Computed values

Compound & System & Functional & Vacuum-aligned HOMO level of the starting slab [eV] & Position of the slab's lowest empty level prior to reaction, with the vacuum level set to zero [eV] & Δμ_⊥ per cell (initial surface → TS, outward positive) [e Å] \\
\hline
AlN(10-10) with each surface Al terminated by one F and each surface N by one H & etch step *AlF + *NH + HF(g) + HF(g) → *AlF-F + *NH-H + HF(g) (HF splitting its H-F bond over AlF and NH, with a second HF as the proton's relay), 0.93 nm² cell & r²SCAN+rVV10 & -8.55 & -3.28 & 0.13 \\